Formula & Space group & Method & Real part of the dielectric constant at a wavelength of 633 nm & Imaginary part of the dielectric function at 633 nm \\
\hline
VPdGa2 & P4/mmm & DFT-r2SCAN & 5.0 & 27 \\
In$_{2}$MgRu & Cmcm & DFT-r2SCAN & -0.74 & 16 \\
Al$_{3}$Ca$_{2}$MgZn$_{4}$ & P$\bar{4}$m2 & DFT-r2SCAN & -1.6 & 18 \\
Ag$_{2}$AuPt & C2/m & DFT-r2SCAN & -7.5 & 14 \\
MgNi$_{3}$P$_{2}$ & C2/m & DFT-r2SCAN & -0.56 & 17 \\
CaGaRhSr & R3m & r2SCAN+rVV10 & -4.2 & 10 \\
ScPt2Al & Fm-3m & DFT-r2SCAN & -9.3 & 4.5 \\
Ni9CuGe2 & P4/mmm & DFT-r2SCAN & -12 & 24 \\
AlAu$_{3}$CaIn & C2/c & DFT-r2SCAN & -16 & 19 \\
Pd6Pt5Cu & Cmmm & DFT-r2SCAN & -21 & 20 \\
BaPtSn$_{3}$ & I4mm & DFT-r2SCAN & 1.8 & 23 \\
Sc5ZrRh6 & Cmmm & DFT-r2SCAN & -4.4 & 12 \\
MoTa$_{5}$ & P2/m & DFT-r2SCAN & -0.72 & 15 \\
GaMg$_{2}$Pt$_{2}$ & C2/c & DFT-r2SCAN & -3.6 & 14 \\
AgPd$_{6}$Ti & P4/mmm & DFT-r2SCAN & -5.5 & 40 \\
RbYbF3 & Pm-3m & DFT-r2SCAN & 2.0 & 0.12 \\